DFT results

GaAs:Zr (F-43m, [Zr] = 1.4×10²¹ cm⁻³, 6.25% of the Ga sublattice), periodic neutral impurities, r2SCAN lattice of the undoped host, spin-orbit coupling neglected by DFT (r2SCAN) (remark: not checked against measurements) => conduction valley offset ΔEL from the band edge (undoped host) 0.411 eV, dopant-induced change in the L-valley offset from the conduction band edge -0.090 eV
Hf2Si2O5N2 glass, reaction Si-O + H2 → Si-H + H-O of one molecule with one Si-O bond, 3-bond average, typical sites by r²SCAN+rVV10 (remark: barely checked against measurements; a learned potential made the glass; probably about 0.2 eV too low, to judge by coupled cluster on molecules; the search is unsure in glasses with a metal; at some sites the attacked bond doesn't fully break; the search may have missed a lower form; at some sites a higher saddle may lie on the way) => transition-state energy relative to the gas-phase molecule and pristine glass 2.58 eV, barrier height from the molecule's lowest-energy configuration adjacent to the bond 2.45 eV
(110)-oriented molybdenum with 7.2 × 10¹⁴ fluorine atoms/cm² added to its bare surface, recoil ejection of MoF from the surface, outward-normal kick to the whole MoF group incl. shared ligands, 10 Mo-Mo, 1 Mo-F and 2 F-Mo bonds to the surface, Mo 1.40 Å below the highest atom, 0.84 nm² cell, 0 K by DFT (r2SCAN) => mean Bader charge on the bonded F neighbors before the kick -0.72 e, mean Bader charge on the bonded Mo neighbors before the kick 0.18 e
reaction H2* + Cl* → HCl* + H* on Al-terminated Al3Ti(110) precovered with 11.4 Cl per nm², supercell area of 1.4 nm² by optB88-vdW//rev-vdW-DF2 (remark: not checked against measurements; the surface itself rearranges; an adsorbed state may be short-lived; the layer rearranges into a lower form than its reference; the layer has a lower arrangement that the search missed; may include a further rebuilding of the surface) => reaction energy at infinite separation of the adsorbed species 0.27 eV